r²SCAN+SOC gives Ti2Ru4PtAl3 (space group R3m) a theoretical E$_{gap}$ of 0.00 eV.

r²SCAN gives HfTiTe4 (space group Imma) a heat of formation of -0.88 eV/atom.

GGA-PBEsol gives the Mn$_3$Sn$_2$ (10$\bar{1}$1) surface (space group R$\bar{3}$m, No. 166) (8.9 Å film) (remark: not the ground state; doubtful: the cells may be in different spin or electronic states, so their differences needn't come from the stated change) a surface energy per unit area of 1.26 J m-2.

r²SCAN+rVV10 gives the V$_3$Cr$_2$Ru (101) surface (space group P4/mmm, No. 123) (11.0 Å film) a surface energy per unit area of 3.77 J m-2.

vdW-DF3-opt2 predicts that Co$_2$AlSi$_2$ (space group P$\bar{3}$m1, No. 164) has a density of states within about 0.4 eV of the Fermi energy of 0.334 states/eV per atom.

r²SCAN predicts that a substitutional aluminum impurity at the nickel site in HfNi$_2$Si$_2$ (space group I4/mmm, No. 139) (1 in 10) has a density of states within about 0.4 eV of the Fermi energy of 0.413 states/eV per atom.

r²SCAN+SOC predicts that a neutral aluminum-site vacancy (next to 6 Al and 6 Nb) in Nb$_2$MoAlC$_2$ (space group P3m1, No. 156) (48-atom cell) has a density of states within about 0.4 eV of the Fermi energy of 0.426 states/eV per atom.

r²SCAN+SOC gives a neutral tantalum-site vacancy (17-fold site) in Ta$_3$GeN (space group Cmcm, No. 63) (30-atom cell, from the pure elements) (remark: doubtful: it includes the strain energy of another functional's geometry) a formation energy E$_f$ of 1.68 eV.